First-principles data

crystal; space group; system; theory; result
V5Se4; #87; P = 12 GPa; PBEsol+DMFT; "largest screened d-shell local moment in the paramagnetic phase 0.245 μB; maximum instantaneous local moment of a d shell 1.871 μB; effective mass enhancement 1.320"
ordered LaNiSn0.5Si0.5As; #99; ε_biax = -1% in the (001) plane; PBEsol+DMFT; "largest screened d-shell local moment in the paramagnetic phase 0.070 μB; maximum instantaneous local moment of a d shell 0.977 μB; effective mass enhancement 1.160"
MnFeGe; #59; -; PBEsol+DMFT; "largest screened d-shell local moment in the paramagnetic phase 2.722 μB; maximum instantaneous local moment of a d shell 3.084 μB"
YFeC2; #9; -; PBEsol+DMFT; "largest screened d-shell local moment in the paramagnetic phase 0.516 μB; maximum instantaneous local moment of a d shell 1.803 μB; effective mass enhancement 1.628"
NiSeTe; P213; -; PBEsol+DMFT; "largest screened d-shell local moment in the paramagnetic phase 0.115 μB; maximum instantaneous local moment of a d shell 0.981 μB; effective mass enhancement 1.240"
Co4Pd5In; #123; -; PBEsol+DMFT; "largest screened d-shell local moment in the paramagnetic phase 1.870 μB; maximum instantaneous local moment of a d shell 1.979 μB"
NiZrO3; R-3; -; PBEsol+DMFT; "largest screened d-shell local moment in the paramagnetic phase 1.882 μB; maximum instantaneous local moment of a d shell 1.917 μB"
Ir2Co5; #166; ε_biax = +0.75% in the (0001) plane; PBEsol+DMFT; "largest screened d-shell local moment in the paramagnetic phase 0.847 μB; maximum instantaneous local moment of a d shell 1.648 μB; effective mass enhancement 2.023"
Ca3Ga3Sn2VO14; P321; on the lattice of Ca3Al3Sn2VO14; PBEsol+DMFT; "largest screened d-shell local moment in the paramagnetic phase 0.053 μB; maximum instantaneous local moment of a d shell 1.441 μB"
Mn2Cd5Ga; #55; -; PBEsol+DMFT; "largest screened d-shell local moment in the paramagnetic phase 3.390 μB; maximum instantaneous local moment of a d shell 3.525 μB"
MoPt2-type VPt2; -; -; PBEsol+DMFT; "largest screened d-shell local moment in the paramagnetic phase 0.288 μB; maximum instantaneous local moment of a d shell 1.903 μB; effective mass enhancement 1.262"
Fe3Pt2; #164; using the Fe3Ni2 cell parameters; PBEsol+DMFT; "largest screened d-shell local moment in the paramagnetic phase 2.015 μB; maximum instantaneous local moment of a d shell 2.477 μB"